DFT results

- hydroxylated (101) face of α-cristobalite SiO2 with 4.9 OH nm⁻² present as single silanols, band of the bend of OH bonded to Si (mixed with the Si-O stretch of OH bonded to Si; the higher in wavenumber of 2 such; one mode per cell) at the reacting site before the step O-HfCl3* + NH3 → O-HfCl2(NH2)* + HCl (earlier: HfCl4 binds at O-H and loses Cl as HCl), 1.6 nm² cell: rev-vdW-DF2 (remark: such values missed their lab check in r2SCAN+rVV10) ω_harm 895 cm-1
- diamond-cubic Ge (Fd-3m), Al on Ge's site next to interstitial F, at the measured lattice, charge -2, C3v symmetry, local vibrational mode: the highest of 2, mainly a stretch of Al-F: PBEsol harmonic mode frequency ω (64-site supercell, Brillouin zone sampled at one point) 511 cm-1
- GaN, B–Mn complex (B_Ga–Mn_Ga), charge +1, C1 symmetry, local vibrational mode: the 9th highest of 10, in a phonon gap: r2SCAN (remark: its lab check passed, but had no case like this) harmonic vibrational wavenumber 431 cm-1, harmonic vibrational frequency with the defect's ¹¹B replaced by ¹⁰B 434 cm-1, mode wavenumber in the harmonic approximation (one N 1.67 Å from the defect's B labelled as ¹⁵N rather than ¹⁴N) 425 cm-1
- (110) surface of GaAs with one OH group bonded to each outermost gallium and one hydrogen atom to each outermost arsenic, gain peak (mostly the umbrella of CH3 bonded to Si) in the infrared difference spectrum (after less before, reacting groups only, field normal to the surface, 20 cm-1 line width) of the step O-H* + SiMe3(NMe2) → O-SiMe3* + HNMe2, 1.4 nm² cell: r²SCAN+rVV10 (remark: the product may have lower forms) ω_harm 1265 cm-1